Compound  System  Functional  Remark  N_p↑ − N_p↓ in the atom's PAW sphere [electrons]
wurtzite GaN  antimony-on-gallium substitution (Sb_Ga), charge +1, spin 1/2, about C3v symmetry, nucleus: N with 3 Ga at 1.96 Å and 1 Sb at 2.12 Å, with the most spin  HSE06  -  0.137
alpha-quartz O2Si  vacancy-arsenic pair (v_Si–As_Si), charge 0, spin 1/2, about C1 symmetry, nucleus: O with 1 O at 1.33 Å, part of the defect and with the most spin  HSE06  -  0.597
β-N4Si3  vacancy-phosphorus pair (v_N–P_Si), charge -3, spin 1/2, on the N site with 3 Si at a mean 1.74 Å, about Cs symmetry, nucleus: N with 3 Si at 1.72 to 1.77 Å, 3.08 Å from the atom with the most spin, mean of 2 alike  HSE06  its atoms moved far from the named sites  0.021
sinoite (N2OSi2)  vacancy-aluminum pair (v_N–Al_Si), charge -1, spin 1/2, about C1 symmetry, nucleus: O with 2 Si at 1.62 to 1.65 Å, 1.65 Å from the atom with the most spin  HSE06  -  0.025